First-principles data

diamond cubic elemental silicon, Ni on a lattice site (NiSi), charge -2, spin 1, about C3v symmetry, nucleus: Si with 1 Ni at 2.26 Å and 3 Si at 2.35 to 2.37 Å, 2.26 Å from the atom with the most spin, mean of 3 alike by HSE (remark: the isotropic part lacks core polarization) => ²⁹Si HFC A<sub>xx</sub> (principal value of smallest magnitude) -63.0 MHz, intermediate-magnitude principal value of the ²⁹Si hyperfine tensor -63.8 MHz, ²⁹Si A-tensor eigenvalue of greatest magnitude -78.8 MHz
Si2N2O (Cmc21), N on O's site next to a vacancy of O, charge +2, spin 1/2, about Cs symmetry, nucleus: Si with 1 O at 1.61 Å and 3 N at 1.70 to 1.75 Å, 4.18 Å from the atom with the most spin, mean of 2 alike by HSE (remark: the isotropic part lacks core polarization) => ²⁹Si HFC A<sub>xx</sub> (principal value of smallest magnitude) -2.87 MHz, intermediate-magnitude principal value of the ²⁹Si hyperfine tensor -3.07 MHz, ²⁹Si A-tensor eigenvalue of greatest magnitude -4.84 MHz
low quartz (silicon(IV) oxide), C interstitial defect (C<sub>i</sub>), charge +1, spin 1/2, about C1 symmetry, nucleus: Si with 3 O at 1.58 to 1.59 Å and 1 C at 2.00 Å, 2.64 Å from the atom with the most spin by HSE (remark: a lower, rearranged state exists; the isotropic part lacks core polarization) => ²⁹Si HFC A<sub>xx</sub> (principal value of smallest magnitude) -143 MHz, intermediate-magnitude principal value of the ²⁹Si hyperfine tensor -143 MHz, ²⁹Si A-tensor eigenvalue of greatest magnitude -189 MHz
4H-carborundum, F interstitial defect next to a substitutional N impurity at the C site (F<sub>i</sub>–N<sub>C</sub>), 4H polytype, charge +1, spin 1/2, on the quasi-cubic site of C, about Cs symmetry, nucleus: Si with 4 C at 1.87 to 1.88 Å, 3.94 Å from the atom with the most spin, mean of 2 alike by HSE (remark: this charge is never the stable one; rough, as it's sensitive to the k-mesh; the isotropic part lacks core polarization) => ²⁹Si HFC A<sub>xx</sub> (principal value of smallest magnitude) -3.03 MHz, intermediate-magnitude principal value of the ²⁹Si hyperfine tensor -3.24 MHz, ²⁹Si A-tensor eigenvalue of greatest magnitude -7.10 MHz
beta-trisilicon tetranitride (P6<sub>3</sub>/m, No. 176), N monovacancy next to a substitutional P impurity at the Si site (VN–PSi), charge -3, spin 1/2, on the N site with 3 Si at a mean 1.74 Å, about Cs symmetry, nucleus: Si with 3 N at 1.75 to 1.77 Å and 1 P at 2.16 Å, 2.16 Å from the atom with the most spin, mean of 2 alike by HSE (remark: its atoms moved far from the named sites; the isotropic part lacks core polarization) => ²⁹Si HFC A<sub>xx</sub> (principal value of smallest magnitude) -2.92 MHz, intermediate-magnitude principal value of the ²⁹Si hyperfine tensor 7.51 MHz, ²⁹Si A-tensor eigenvalue of greatest magnitude 10.2 MHz